DFT results

formula	symmetry	method	calculated band gap [eV]
palladium(IV) oxide	No. 136	PBEsol	0.00